Simulation summary

HSE run on oxygen vacancy with 2 incorporated hydrogen atoms near the interface of amorphous Al2O3 on amorphous InGaZnO4, 2.0 Å into the a-Al2O3 from interface 2 (remark: one site in one model; a lower structure may be missing; the passivant doesn't stay bonded at the defect; includes a wider rearrangement of the stack; an unsure charge correction; its depth differs with its charge; not checked against measurements) finished: E_bind (>0 if bound) with respect to 2 separate H_i at 5.2 Å inside a-Al2O3, EF at the a-InGaZnO4 valence-band maximum = -0.51 eV, Eb (positive = bound) vs. 2 isolated interstitial H atoms 5.2 Å into a-Al2O3, EF at midgap of a-InGaZnO4 = -0.51 eV, dissociation energy into 2 separate interstitial H atoms 5.2 Å into amorphous Al2O3 (positive if bound), Fermi level at the conduction band minimum of amorphous InGaZnO4 = -0.51 eV